monoclinic Pt5P2 (No. 15), (001)-oriented surface, t_film = 11.0 Å by r2SCAN+SOC => average DOS within approximately ±0.2 eV of the Fermi level 0.443 states/eV per atom